ordered Zn$_{0.75}$Hg$_{0.25}$S [P-43m] / Stillinger-Weber (force field) / enthalpy of mixing ΔH$_{mix}$ from the F-43m end members ZnS and HgS 9.134 meV per atom